Task: estimate the hybrid DFT (HSE06) result for the C_Si defect near the SiO$_2$/4H-SiC(11$\bar{2}$0) interface after nitridation of the SiO$_2$ (at a depth of 6.8 Å in the 4H-SiC from interface 1, site bound to 4 C) (remark: one site in one model).
Answer: M$_{tot}$ (spin) for charge state 0 0.00 μ_B, minimum bond length at the C atom (C–C bond), charge state 0 1.649 Å and partial charge of the carbon atom from intrinsic atomic orbitals, charge state 0 0.10 e

Q: What does hybrid DFT (HSE06) give for a Si vacancy near the interface of HfO$_2$/SiO$_2$ on (110)-oriented Si (4.4 Å into the silicon beneath its SiO$_2$-covered top (110) surface (interface 1), position bonded to 4 Si) (remark: one site in one model)?
A: The M$_{tot}$ (spin) for charge state +1 is 1 μ_B, the shortest Si-Si distance across the vacancy in charge state +1 is 2.78 Å and the maximum on-site spin moment from Hirshfeld partitioning, on Si, charge state +1 is 0.48 μ_B.

Q: What does HSE06+D3(BJ) give for the N-decorated V_S near the interface between amorphous SiO$_2$ and monolayer MoS$_2$ (distance to interface 1 = 1.5 Å, in 1L-MoS$_2$) (remark: one site in one model)?
A: The M$_{tot}$ (spin) for charge state -1 is 0.00 μ_B, the nearest-neighbour distance of the N atom (N–Mo), q = -1 is 1.997 Å and the partial charge of the nitrogen atom from intrinsic atomic orbitals, charge state -1 is -0.70 e.

Q: What does hybrid DFT (HSE06) give for interstitial oxygen near the Si$_2$N$_2$O/Si(001) heterointerface (3.8 Å into the Si from interface 2, bonded to 2 Si at charge 0) (remark: one site in one model)?
A: The M$_{tot}$ (spin) for charge state 0 is 0.00 μ_B, the nearest-neighbour distance of the O atom (O–Si), q = 0 is 1.639 Å and the partial charge of the oxygen atom from intrinsic atomic orbitals, charge state 0 is -0.91 e.

Q: What does hybrid DFT (HSE06) give for near-interface O vacancy in Al$_2$O$_3$/Si(001) (lower Si(001) face, interface 2 with a-Al$_2$O$_3$, site 6.7 Å into the Al$_2$O$_3$, bonded to 3 Al) (remark: one site in one model)?
A: The M$_{tot}$ (spin) for charge state 0 is 0.00 μ_B and the shortest Al-Al distance across the vacancy in charge state 0 is 2.82 Å.

Task: estimate the hybrid DFT (HSE06) result for an N vacancy near the interface of SiO2 on the polar faces of GaN (3.2 Å into the GaN from interface 2, the N face, (000-1), of GaN against SiO2, at a site bonded to 4 Ga) (remark: one site in one model).
Answer: M$_{tot}$ (spin) for charge state +1 0.00 μ_B and shortest Ga-Ga distance across the vacancy in charge state +1 3.03 Å

Q: What does hybrid DFT (HSE06) give for a regular Si-Si bond with added 2 Cl near the interface of SiO$_2$ on Si(001) (model 2) (1.9 Å from interface 1 on the Si side) (remark: one site in one model; the defect moves or rebonds away from this site; its depth differs with its charge)?
A: The M$_{tot}$ (spin) for charge state -2 is 0.00 μ_B.